Simulation summary

Formula & System & Theory & Remark & Result \\
\hline
amorphous SiO$_{2}$ with 4.1 OH per 100 Å² of surface & reaction O-H* + MoO2Cl2 → O-MoO2Cl* + HCl at a full inhibitor layer of acetic acid (bound by AcOH + OH* → C2H3O2* + H2O; 3.4 per nm²), 1.45 nm² surface unit cell, gas-phase pressure of 10 Pa & transition-state theory on r2SCAN+rVV10 & not checked against measurements; one patch of a glass that a learned potential made; the slab has a lower form; with estimated vibrations & Arrhenius activation energy of the reaction from the adsorbed state (400 °C) 1.36 eV; log10 of the prefactor of the reaction from the adsorbed state in s⁻¹ (400 °C) 13.2; log10 of the rate constant of the reaction from the adsorbed state in s⁻¹ (400 °C) 3.0; log10 of the reverse rate constant in s⁻¹ (400 °C) 8.3; Arrhenius activation energy of desorption of the gaseous product (400 °C) 0.36 eV; log10 of the prefactor of desorption of the gaseous product in s⁻¹ (400 °C) 15.6 \\
amorphous Si$_{3}$N$_{4}$ film surface with NH$_{2}$ and NH site densities of 4.3 and 4.3 nm⁻², respectively & reaction NH2* + triazole → C2H2N3* + NH3 (triazole = 1,2,4-triazole), 1.16 nm² surface unit cell, gas-phase pressure of 10 Pa & transition-state theory on HSE06-D3(BJ)//r2SCAN+rVV10 & r2SCAN+rVV10 missed its lab check on sticking probabilities; a lower path may exist; its edge-sharing tetrahedra may be unusually reactive; one patch of a glass that a learned potential made; the slab has a lower form & Arrhenius activation energy of the reaction from the adsorbed state (250 °C) 1.45 eV; log10 of the rate constant of the reaction from the adsorbed state in s⁻¹ (250 °C) -1.6; log10 of the reverse rate constant in s⁻¹ (250 °C) 0.1; log10 of the reaction probability per collision (250 °C) -8.9 \\
amorphous Al$_{2}$O$_{3}$ with 7.2 OH per 100 Å² of surface & reaction O-H* + MoCl5 → O-MoCl4* + HCl at a full inhibitor layer of bis(dimethylamino)dimethylsilane (bound by SiMe2(NMe2)2 + H* → SiC4H12N* + C2H7N; 1.8 per nm²), less one molecule per cell,, 1.11 nm² surface unit cell, gas-phase pressure of 10 Pa & transition-state theory on HSE06-D3(BJ)//r2SCAN+rVV10 & not checked against measurements; one patch of a glass that a learned potential made; the slab has a lower form; with estimated vibrations & Arrhenius activation energy of the reaction from the adsorbed state (400 °C) 0.49 eV; log10 of the rate constant of the reaction from the adsorbed state in s⁻¹ (400 °C) 9.5; log10 of the reverse rate constant in s⁻¹ (400 °C) 7.3; log10 of the reaction probability per collision (400 °C) 0.0 \\
Ru(0001) (clean surface) & reaction Ru(PhEt)(Et-chd) → Ru(PhEt)* + Et-chd* (Ru(PhEt)(Et-chd) = (1-ethyl-1,4-cyclohexadiene)(ethylbenzene)ruthenium), 1.01 nm² surface unit cell, gas-phase pressure of 10 Pa & transition-state theory on r2SCAN+rVV10 & this method missed its lab check on sticking probabilities; a higher saddle may lie on the way; crowded by its periodic images; the adsorbed molecule has a nearly broken bond & Arrhenius activation energy of the reaction from the adsorbed state (250 °C) 1.38 eV; log10 of the prefactor of the reaction from the adsorbed state in s⁻¹ (250 °C) 14.5; log10 of the rate constant of the reaction from the adsorbed state in s⁻¹ (250 °C) 1.2 \\
W(110) (clean surface) & reaction MoCl5 → MoCl4* + Cl* at a full inhibitor layer of 1,3-dimethylimidazol-2-ylidene (bound by IMe → C5H7N2* + ½ H2; 3.4 per nm²), 1.48 nm² surface unit cell, gas-phase pressure of 10 Pa & transition-state theory on r2SCAN+rVV10 & not checked against measurements; an unconfirmed saddle; the inhibitors move aside, over an unknown barrier; with estimated vibrations & Arrhenius activation energy of the reaction from the adsorbed state (400 °C) 0.28 eV; log10 of the prefactor of the reaction from the adsorbed state in s⁻¹ (400 °C) 13.2; log10 of the rate constant of the reaction from the adsorbed state in s⁻¹ (400 °C) 11.1; log10 of the reverse rate constant in s⁻¹ (400 °C) 9.5; log10 of the forward rate per site in s⁻¹, ignoring the reverse reaction (400 °C) 4.1 \\